cubic perovskite calcium hafnate in Pm3̄m, at 8 GPa | GGA-PBEsol (remark: doubtful) | harmonic mean of the directional hole effective masses: 1.277 m0
Ba₂TiPbO₆ in Amm2, +3% biaxial strain in the (001) plane, other dimensions held | TPSS | harmonic mean of the directional hole effective masses: 1.307 m0
ScSbSTe2 in R3m | PBE+D3(BJ) | harmonic mean of the directional hole effective masses: 0.230 m0 | modulus of rigidity (Hill average): 22.39 GPa | aggregate Young's modulus Y (VRH): 55.66 GPa | second-order elastic constant C11: 78.26 GPa | second-order elastic constant C12: 27.02 GPa
silicon diselenide in I4̄2d, on the lattice of SiS2 | revPBE | harmonic mean of the directional hole effective masses: 0.476 m0